Computed values

alpha-Al2O3 in R-3c, interstitial H next to interstitial O, charge -1, C1 symmetry, local vibrational mode: the 4th highest of 5; DFT-r2SCAN (remark: its lab check passed, but had no case like this); harmonic ¹⁶O → ¹⁸O isotope shift for the defect O atom -10.5 cm^-1; harmonic ¹⁶O → ¹⁸O isotope shift for an O atom 2.14 Å from the defect O atom -26.3 cm^-1
the reaction SiH4* → SiH3* + H* on Rh(111) precovered with 7.0 Cl per nm², 1.01 nm² cell; r2SCAN+rVV10//rev-vdW-DF2 (remark: the same calculation in rev-vdW-DF2 missed its lab check on clean surfaces' barriers; an adsorbed state may be short-lived; it may split as it lands; the slab's lower magnetic state isn't used); barrier height from the adsorbed reactant to the transition state 0.04 eV
θ-CuAl₂ (112)[11̄0] STGB with interstitial B, lowest-energy interstitial site, one solute atom per 0.83 nm²; DFT-r2SCAN (remark: not checked against measurements); segregation energy, E_seg, with the solute at an interstitial site in bulk CuAl₂ as reference (negative for attraction) -0.01 eV
H₂O on GaAs(100)(2×2) terminated by As dimers carrying one H per dimer, undissociated, 0.78 molecules/nm²; rev-vdW-DF2//r2SCAN+rVV10 (remark: not checked against measurements); adsorption energy, defined as E(adsorbate/surface) − E(surface) − E(free adsorbate) -0.28 eV
wurtzite AlN with Zr on 6.25% of the cation sites and compensating vacancies on 2.08% of the cation sites, (0001) film at -3% biaxial strain, one quasi-random Al44Zr3N48 cell; r2SCAN+rVV10; mass density 3.610 g/cm³; effective polar optical phonon frequency in the plane normal to c 688 cm^-1; effective polar-mode frequency along the c-axis 555 cm^-1
hydroxylated α-cristobalite SiO₂(101) (single silanols, 4.9 OH/nm²), band of the rock of CH3 bonded to C (mixed with the wag of CH2 bonded to C and Si; C-C stretch of CH2 bonded to C and Si; the higher in wavenumber of 2 such; one mode per cell) at the reacting site after the step O-H* + Si(nPr)Cl3 → O-Si(nPr)Cl2* + HCl, in-plane cell area of 1.6 nm²; r2SCAN+rVV10 (remark: not checked against measurements; the product may have lower forms); IIR per cell (E ⊥ surface) 0.4 km/mol
diamond cubic Si in Fd-3m, Tc on Si's site, charge 0, spin 1/2, about D2d symmetry, nucleus: Si with 4 Si at 2.36 Å, 7.69 Å from the atom with the most spin, mean of 4 alike; DFT-HSE06 (remark: the isotropic part lacks core polarization); eigenvalue of A(²⁹Si) closest to zero -0.98 MHz; intermediate-magnitude principal value of the ²⁹Si hyperfine tensor -1.08 MHz; ²⁹Si HF tensor principal value Aii (largest in magnitude) -1.56 MHz
polar orthorhombic ZrO₂ containing Ge on 6.25% of the cation sites in a planar arrangement, adjacent cation planes normal to the b axis being filled in turn, fully relaxed Zr₃₀Ge₂O₆₄ supercell; r2SCAN+rVV10; cell volume per cation 33.87 Å^3; ⟨δ_polar⟩ of the anions from fluorite sites 0.228 Å
amorphous Si3N4 with 4.3 NH2 and 4.3 NH per nm², reaction [C2H3O2]* + Ru(dmbd)(CO)3 → [C2H3O2]Ru(dmbd)(CO)2* + CO (Ru(dmbd)(CO)3 = tricarbonyl(2,3-dimethylbutadiene)ruthenium) at a full inhibitor layer of acetic acid (bound by AcOH + NH2* → C2H3O2* + NH3; 4.3 per nm²), less one molecule per cell,, 1.16 nm² cell, gas at 10 Pa; transition-state theory on r2SCAN+rVV10 (remark: not checked against measurements; an unconfirmed saddle; its edge-sharing tetrahedra may be unusually reactive; one patch of a glass that a learned potential made; the slab has a lower form; with estimated vibrations); common logarithm of the net per-site reaction rate in s⁻¹ at 150 °C, competition from other reactions ignored -16.0; common logarithm of the net per-site reaction rate in s⁻¹ at 250 °C, competition from other reactions ignored -13.6; common logarithm of the net per-site reaction rate in s⁻¹ at 350 °C, competition from other reactions ignored -11.9
aqueous cleavage of the Hf-O bond of Hf(OH)3-OZr(OH)3 (a cluster model of doped or mixed HfO2) by HF2⁻, 3 extra explicit H2O, [etchant] = 1 M, incoming ligand coordinates to the metal first; r2SCAN-D4/SMD//B3LYP-D4 (remark: this method missed its lab check; includes the metal's uptake of water; the metal may hold too few waters; forms with a further bridge, which can be much lower, were left out); ΔG of the reactant complex vs. separated reactants (25 °C) -65.5 kJ/mol; ΔG‡(TS1) vs. separated reactants (Hf–F formation, 25 °C) -49.1 kJ/mol; ΔG of the first intermediate (bond unbroken, new non-aqua ligand on the metal) vs. separated reactants at 25 °C -105.2 kJ/mol; Gibbs free energy of TS2 (Hf–F bond formation with H transfer) relative to the separated reactants at 25 °C -70.0 kJ/mol; Gibbs free energy of the second intermediate (bond intact, new non-water ligand on the metal) relative to the separated reactants at 25 °C -141.1 kJ/mol; ΔG(separated reactants → TS3) at 25 °C with 2 H transfers in TS3 -111.9 kJ/mol
Ge-doped tetragonal Hf₀.₅Zr₀.₅O₂ (P42/nmc) with 3.12% of the cation sites substituted, zero external stress, random alloy modelled by one Zr₁₆Hf₁₅GeO₆₄ SQS; r2SCAN+rVV10; O effective coordination number 3.2; average bond length of O 2.123 Å
a-InGaZnO₄ (cooling rate 3 K/ps), O atom (bonded to 1 In, 1 Ga and 1 Zn; 3.62 Å from the defect) at interstitial H (charge +1; as a hydroxyl; nearest metals Zn at 2.4 Å, Zn at 2.5 Å, In at 2.6 Å, Ga at 2.9 Å and In at 3.0 Å); DFT-r2SCAN (remark: not checked against measurements; a learned potential made the glass; includes a lasting rearrangement of the glass; without the cell's charged background, about 0.2 eV higher per unit of positive charge; with the core hole its sign may differ); ΔEB(O 1s, initial state) with respect to the pristine-film O average -0.40 eV; change in the atom's initial-state O 1s binding energy on introducing the defect 0.13 eV
NZr in Fm3̄m, vacancy-mediated migration of sodium, occupying the Zr lattice site, associated with a missing Zr atom; DFT-r2SCAN (remark: not checked against measurements); solute–vacancy binding energy (positive = attractive) -0.02 eV
wurtzite AlN, carbon on the nitrogen site, charge +1, spin 1, about C1 symmetry, nucleus: Al with 3 N at 1.86 to 1.89 Å and 1 C at 1.97 Å, 1.97 Å from the atom with the most spin; DD-PBE0 on HSE06 geometries; local spin population from Voronoi analysis 0.007 electrons
the gas-phase protolysis TiCl4 + H2O2 → Ti(OOH)Cl3 + HCl; ωB97X-D3(BJ); molar reaction entropy ΔrS at T = 298 K and p = 1 bar -3.3 J/(mol K); zero-point energy correction to the reaction enthalpy -8.3 kJ/mol
Ru(chd)(CO)2 adsorbed on Ru(10-15), chd: 1,3-cyclohexadiene; optB88-vdW//rev-vdW-DF2 (remark: the same calculation in rev-vdW-DF2 missed its lab check; some starts fell apart, so it may be short-lived); formation energy (reference phases: Ru(s), CH₄(g), H₂O(g), H₂(g)) 5.53 eV
the sixth transition state in the aqueous cleavage of the Si-N bond of Si(NH2)3-N(SiH3)2 (a cluster model of silicon nitride) by H2SO4, 3 further explicit waters, etchant at 1 mol/L, its parts already together, associative path; at this point: Si-N breaks; ωB97M-V/SMD//B3LYP-D4; Wiberg bond order (WBO) of the silicon–nitrogen bond to the leaving group 0.16; IAO charge on the central Si atom 1.75 e; IAO partial charge of the leaving nitrogen atom -1.13 e
ligand transfer from Al(CH₃CH(CH₂)CH₃)3F* to TiF₃* giving Al(CH₃CH(CH₂)CH₃)2F* and Ti(CH₃CH(CH₂)CH₃)F₃* on Al-terminated Al₃Ti(110); harmonic transition-state theory on rev-vdW-DF2 (remark: this method missed its lab check on barriers; the barrier may be too low, as DFT didn't follow the whole path); log10 of the forward rate constant in site⁻¹ s⁻¹ at 200 °C and unit coverages 7.8; log10 of the forward rate constant in site⁻¹ s⁻¹ at 300 °C and unit coverages 8.6; log10 of the forward rate constant in site⁻¹ s⁻¹ at 400 °C and unit coverages 9.2; log10 of the backward rate constant in site⁻¹ s⁻¹ at 300 °C and unit coverages 2.3
amorphous In-Ga-Zn oxide (In:Ga:Zn = 3:1:2), In atom (bonded to 5 O; 2.72 Å from the defect) at interstitial H (charge +1; as a hydroxyl; nearest metals In at 2.6 Å, In at 2.6 Å, In at 2.7 Å, Ga at 2.8 Å and Ga at 2.9 Å); DFT-r2SCAN (remark: not checked against measurements; a learned potential made the glass; without the cell's charged background, about 0.2 eV higher per unit of positive charge; with the core hole its sign may differ); ΔEB(In 1s, initial state) with respect to the pristine-film In average 0.25 eV; change in the atom's initial-state In 1s binding energy on introducing the defect 0.22 eV
AsNiSe in P2₁3, r2SCAN lattice parameters and atomic positions; r2SCAN+SOC; ρ₀λ product (constant mean free path approximation) 16.4 ×10⁻¹⁶ Ω m²
gaseous trifluoroiodomethane (CF3I), F atom (bonded to C; one of 3 alike), one molecule in free space; r2SCAN+rVV10; length of the F–C bond 1.33 Å
gaseous IrF3⁻, quartet, anion of: iridium trifluoride; B2GP-PLYP-D3(BJ)//ωB97X-D3(BJ) (remark: a ground state's spin is unsure); relative electronic energy of the doublet state (quartet = 0) 0.11 eV
amorphous Si2N2O, reaction Si-O + HBr → Si-Br + H-O of one molecule with one Si-O bond, at one 1.64 Å bond picked as typical, with the attacked Si bonded to 1 O and 3 N, and the leaving O to 2 Si at an angle of 126° to the bond; PBE0-D3(BJ) on r2SCAN+rVV10 geometries (remark: barely checked against measurements; a learned potential made the glass; probably about 0.2 eV too low, to judge by coupled cluster on molecules; the highest of 2 saddles); reaction barrier measured from the free molecule and the empty glass 2.98 eV; activation energy Ea from the lowest-energy pre-reaction state at the bond 2.85 eV
gas-phase ion-pair formation e⁻ + SeHPh → SePh⁺ + H⁻ + e⁻; B2GP-PLYP-D3(BJ)//ωB97X-D3(BJ) (remark: not checked against measurements); 0 K thermochemical limit for the reaction 10.68 eV
hydrogenated amorphous silicon carbonitride (SiCN:H) with 39% H (modelled as Si36N22C28H54), reaction Si-C + NH3 → Si-NH2 + H-C of one molecule with one Si-C bond, at one 1.96 Å bond picked for a low transition state, with the attacked Si bonded to 1 N and 3 C, and the leaving C to 1 H and 3 Si at angles of 102°, 111° and 121° to the bond; PBE0-D3(BJ) on r2SCAN+rVV10 geometries (remark: not checked against measurements; the glass is a bond-switching model); energy of the pre-reaction complex relative to the gas-phase molecule and the bare glass -0.36 eV
Al(CH₃)BrCl(ads) → AlBrCl(ads) + CH₃(ads) on γ-TiAl(110) with Al termination; harmonic transition-state theory on RPBE//rev-vdW-DF2; log10 kf(200 °C) in s⁻¹ 8.2; log10 kf(300 °C) in s⁻¹ 8.9; log10 kf(400 °C) in s⁻¹ 9.4; log10 of the backward rate constant in site⁻¹ s⁻¹ at 300 °C and unit coverages 9.9; log10 of the reactive sticking coefficient at 300 °C -0.7
amorphous multicomponent oxide with In, Ga and Zn cations in a mole ratio of 2:1:3, O atom (bonded to 3 In and 1 Zn; 2.89 Å from the defect) at an O vacancy (charge +2; the missing O was bonded to 1 In, 1 Ga and 2 Zn; nearest metals Zn at 1.8 Å, In at 2.1 Å, Zn at 2.5 Å, Ga at 2.7 Å and Zn at 3.1 Å); LAK on r2SCAN geometries (remark: such values missed their lab check; a learned potential made the glass; includes a lasting rearrangement of the glass); oxygen-17 quadrupolar coupling C_Q -2.13 MHz
gaseous Ir(PH3), name: (phosphine)iridium; binary-encounter-Bethe (BEB) theory on Hartree-Fock orbitals with an ωB97M-V threshold (remark: not checked against measurements; Hartree-Fock's electronic state may differ from DFT's); electron-impact ionisation rate coefficient for Maxwellian electrons at kT = 2 eV 9.7e-16 m³/s; electron-impact ionisation rate coefficient for Maxwellian electrons at kT = 3 eV 5.5e-15 m³/s; electron-impact ionisation rate coefficient for Maxwellian electrons at kT = 5 eV 2.6e-14 m³/s; electron-impact ionisation rate coefficient for Maxwellian electrons at kT = 10 eV 1.1e-13 m³/s
a-InZnO (In:Zn = 2:1), O atom (bonded to 3 In and 1 Zn; 3.38 Å from the defect) at interstitial H (charge -1; as H on metal; nearest metals Zn at 1.7 Å, In at 1.8 Å, Zn at 3.0 Å, In at 3.2 Å and In at 3.3 Å); HSE06 on r2SCAN geometries (remark: such values missed their lab check; a learned potential made the glass; usually not the lowest form at this charge); oxygen-17 quadrupolar coupling C_Q 3.35 MHz
gaseous ZrMeF3⁺, doublet, cation of: trifluoro(methyl)zirconium; ωB97X-D3(BJ); net atomic charge of zirconium in the Hirshfeld scheme 1.21 e; Hirshfeld charge of the methyl ligand 0.38 e; q_Hirshfeld per F atom -0.20 e; Hirshfeld spin population on the Zr atom 0.21; Hirshfeld spin population ρs(CH₃) 0.79; Hirshfeld spin on each F 0.00
amorphous multicomponent oxide with In, Ga and Zn cations in a mole ratio of 1:2:1, Zn atom (neighbours O at 1.92, 2.01, 2.05 and 2.14 Å; nearest metal Ga at 2.82 Å; 1.84 Å from the defect) at an O vacancy (charge +1; the missing O was bonded to 1 In and 2 Zn; nearest metals Zn at 1.8 Å, In at 1.8 Å, Zn at 1.9 Å, Ga at 3.5 Å and Ga at 3.7 Å); LAK on r2SCAN geometries (remark: a learned potential made the glass; this form is never the stable one in HSE06); s contribution to the local spin moment in the PAW sphere 0.010 electrons; p-electron spin moment of the atom within its PAW sphere 0.010 electrons; d-projected spin population within the atomic PAW sphere 0.012 electrons
reaction MoO2Br2(g) + 3 SiH3CH3(g) → MoSi2(s) + SiBr2(g) + 2 CO(g) + 15/2 H2(g) + CH3(g); optB88-vdW//rev-vdW-DF2 (remark: this method missed its lab check, putting depositions too far uphill); ΔEel for the reaction 6.28 eV; Gibbs free energy of reaction at 200 °C and 1 bar partial pressure of each gas 1.08 eV; Gibbs free energy of reaction at 300 °C and 1 bar partial pressure of each gas 0.19 eV; Gibbs free energy of reaction at 400 °C and 1 bar partial pressure of each gas -0.71 eV